r2SCAN gives Pb7Bi3O2 (I4/mmm) (remark: without LO-TO splitting) a highest phonon wavenumber at q = 0 (without LO–TO splitting) of 225 1/cm. PET-OMat-S (machine-learned potential) gives trigonal Co-Cu compound CoCu (P-3m1) (remark: without LO-TO splitting) a highest phonon wavenumber at q = 0 (without LO–TO splitting) of 263 1/cm. PET-OMAD-S (machine-learned potential) predicts that rhombohedral Hf3Si4C2Ge5 (R3m) (remark: without LO-TO splitting) has a highest phonon wavenumber at q = 0 (without LO–TO splitting) of 696 1/cm. PET-MAD-S 1.6 (machine-learned potential) predicts that tetragonal Al7N5P2 (I-4m2) (remark: without LO-TO splitting) has a highest phonon wavenumber at q = 0 (without LO–TO splitting) of 747 1/cm. EAM (force field) predicts that trigonal Ni-Cu-Al compound NiCu10Al3 (P3m1) (remark: without LO-TO splitting) has a highest phonon wavenumber at q = 0 (without LO–TO splitting) of 283 1/cm. r²SCAN+D3(BJ) predicts that triclinic C10H6Cl2N2S2 (P-1) (at 1 GPa) (remark: without LO-TO splitting) has a highest phonon wavenumber at q = 0 (without LO–TO splitting) of 3228 1/cm. HSE03 predicts that tetragonal La-Co-Zn compound LaCoZn6 (P4/mmm) (remark: not the ground state; without LO-TO splitting) has a highest phonon wavenumber at q = 0 (without LO–TO splitting) of 221 1/cm. PBEsol gives tetragonal Ru-Ni compound Ru4Ni5 (I4/mmm) (remark: without LO-TO splitting) a highest phonon wavenumber at q = 0 (without LO–TO splitting) of 276 1/cm. SevenNet-l3i5 (machine-learned potential) predicts that CaRhBr6 (R-3) (remark: without LO-TO splitting) has a highest phonon wavenumber at q = 0 (without LO–TO splitting) of 192 1/cm. PET-MAD-S 1.6 (machine-learned potential) predicts that monoclinic KAuCdSe2 (potassium gold cadmium selenide) (P2/c) (remark: without LO-TO splitting) has a highest phonon wavenumber at q = 0 (without LO–TO splitting) of 231 1/cm. PET-OMat-S (machine-learned potential) gives cubic Ti-Mo-Co compound TiMoCo6 (Fm-3m) (remark: without LO-TO splitting) a highest phonon wavenumber at q = 0 (without LO–TO splitting) of 288 1/cm. PET-MAD-S 1.6+D3(BJ) (machine-learned potential) predicts that triclinic C6Al2Cl10N2Te4 (P-1) (remark: without LO-TO splitting) has a highest phonon wavenumber at q = 0 (without LO–TO splitting) of 1421 1/cm. MACE-MPA-0 (machine-learned potential) gives tetragonal Fe-Ga-Sn compound Fe5Ga2Sn (I4/mmm) (remark: doubtful: it relaxed to a cell whose proportions differ from the given one's by over 8%; without LO-TO splitting) a highest phonon wavenumber at q = 0 (without LO–TO splitting) of 236 1/cm. PET-OMat-S (machine-learned potential) gives Ti3Co2Si3 (Cmcm) (remark: without LO-TO splitting) a highest phonon wavenumber at q = 0 (without LO–TO splitting) of 473 1/cm. PBEsol gives orthorhombic V2MoGe6 (vanadium molybdenum germanide) (C222) (remark: without LO-TO splitting) a highest phonon wavenumber at q = 0 (without LO–TO splitting) of 285 1/cm. r²SCAN+D3(BJ) predicts that montroydite (HgO) (Pnma) (remark: without LO-TO splitting) has a highest phonon wavenumber at q = 0 (without LO–TO splitting) of 580 1/cm. vdW-DF-cx gives a nanosheet of GeSeTe (-1% biaxial strain in its plane) (remark: without LO-TO splitting) a highest phonon wavenumber at q = 0 (without LO–TO splitting) of 256 1/cm. SevenNet-l3i5 (machine-learned potential) gives rhombohedral Au-Cu compound Au3Cu2 (R-3m) (remark: without LO-TO splitting) a highest phonon wavenumber at q = 0 (without LO–TO splitting) of 203 1/cm. r2SCAN gives CsAg2TlSe2 (P-3m1) (remark: without LO-TO splitting) a highest phonon wavenumber at q = 0 (without LO–TO splitting) of 145 1/cm. PET-MAD-S 1.6 (machine-learned potential) gives orthorhombic ZnSn2SSe2 (Cmc2_1) (remark: without LO-TO splitting) a highest phonon wavenumber at q = 0 (without LO–TO splitting) of 286 1/cm. PET-OMat-S (machine-learned potential) predicts that trigonal Nb2TiSi2C5 (P3m1) (remark: without LO-TO splitting) has a highest phonon wavenumber at q = 0 (without LO–TO splitting) of 750 1/cm. HISS predicts that orthorhombic IrCuO4 (iridium copper oxide) (Cmmm) (remark: doubtful; without LO-TO splitting) has a highest phonon wavenumber at q = 0 (without LO–TO splitting) of 843 1/cm. MACE-MPA-0 (machine-learned potential) predicts that monoclinic Sc-Co-Sn compound Sc4Co2Sn5 (C2/m) (remark: without LO-TO splitting) has a highest phonon wavenumber at q = 0 (without LO–TO splitting) of 245 1/cm. PBEsol predicts that cubic Zn3MgO (zinc magnesium oxide) (Pm-3m) (remark: without LO-TO splitting) has a highest phonon wavenumber at q = 0 (without LO–TO splitting) of 276 1/cm.